Computed values

MgZn2Se2Te in P3m1, No. 156
functional: HSE06
lattice constant a: 4.192 Å
lattice constant c: 20.65 Å
density: 4.658 g/cm³
mean distance to the nearest neighbour: 2.538 Å

chalcopyrite AgInSe2 in I-42d
functional: GW (G₀W₀@HSE06)
onset of strong absorption (10 per μm): 2.304 eV
reflectance at 589 nm: 24.02 %
refractive index at 589 nm: 2.867
extinction coefficient at 589 nm: 0.374
refractive index at 193 nm: 2.268
extinction coefficient at 193 nm: 1.466
measured: refractive index 2.62 (chalcopyrite, at 10600 nm)

PtPd2Ga in P4/mmm, No. 123
functional: PET-OMat-S (machine-learned potential)
remark: without LO-TO splitting
highest zone-center phonon frequency: 211 cm⁻¹

ordered Sn0.75Ge0.25O2 in Immm, No. 71, -2.4% (001) biaxial strain, out-of-plane dimension fixed
functional: r²SCAN
median energy of the optical transitions: 10.73 eV
energy relative to the unstrained cell: 28.79 meV/atom
mean in-plane stress, positive in tension: -17.18 GPa